First-principles data

Task: estimate the r2SCAN+rVV10 result for adsorbed ZrCl$_4$ on fluorinated monoclinic-phase HfO$_2$(001) with a bridging F density of 7.6 nm⁻² (molecular adsorption, coverage 0.95 nm⁻²) (remark: one of several forms of this termination; the surface is metastable, as it has a lower form).
Answer: minimum Cl-Hf distance between adsorbate Cl and surface Hf 2.62 angstrom, minimum Zr-F distance between adsorbate Zr and surface F 2.51 angstrom, minimum Zr-O distance between adsorbate Zr and surface O 2.08 angstrom and largest change in Zr-Cl bond length on adsorption 0.210 angstrom